Computed values

Y<sub>8</sub>CoNi<sub>8</sub>Bi<sub>7</sub> (F-43m, no. 216) by DFT (r2SCAN) → enthalpy of formation -0.6 eV atom⁻¹
As4Se3 (Pnma) by hybrid DFT (HSE06) → calculated bandgap energy 2.0 eV
Cu<sub>7</sub>Ag (Pmmm, no. 47), neutral vacancy on the copper sublattice (VCu) by DFT (r2SCAN) → vacancy-induced change in total magnetic moment 0.00 μB
orthorhombic Mo<sub>2</sub>C, (121) slab by DFT (r2SCAN) → work function 4.7 eV; vs experiment: Mo2C (phase not stated): work function 4.74 eV
ReRu<sub>3</sub> (P6<sub>3</sub>/mmc, no. 194) by DFT (r2SCAN) → volume per atom 14 Å³ per atom
Sr<sub>2</sub>TmTaO<sub>6</sub> (P2<sub>1</sub>/c, no. 14), (11-3) slab by DFT (r2SCAN) → γ<sub>surf</sub> 1.3 J/m²
ZnTi15N16 (Im-3m) by DFT (r2SCAN) → magnetic moment per atom 0.0 μ_B/atom
Sc<sub>3</sub>Ge<sub>4</sub> (Cmcm, no. 63) by DFT (r2SCAN) → D<sub>calc</sub> 5.32 g/cm3, energy relative to the most stable decomposition products 25 meV/atom, cohesive energy (E<sub>coh</sub>) 4.68 eV atom⁻¹, density of states at the Fermi level 0.30 per eV per atom